{"compound": "amorphous SiO2 with 4.1×10¹⁴ OH/cm²", "system": "reaction O-H* + Hf(NMe2)4 → O-Hf(NMe2)3* + HNMe2 (Hf(NMe2)4 = tetrakis(dimethylamido)hafnium) at a full inhibitor layer of dichlorodimethylsilane (bound by SiMe2Cl2 + H* → SiC2H6Cl* + HCl; 2.8 per nm²), less one molecule per cell,, A = 1.45 nm², P = 10 Pa", "method": "transition-state theory on ωB97M-V//r2SCAN+rVV10", "remark": "not checked against measurements; from a constrained structure, not a true saddle; one patch of a glass that a learned potential made; the slab has a lower form; with estimated vibrations", "Arrhenius E_a of the reaction from the adsorbed state at 250 °C [eV]": 0.08, "log10 of the forward rate constant from the adsorbed state (s⁻¹) at 250 °C": 9.2, "log10 of the reverse rate constant in s⁻¹ at 250 °C": 0.6, "log10 of the reactive sticking coefficient at 250 °C": -2.3}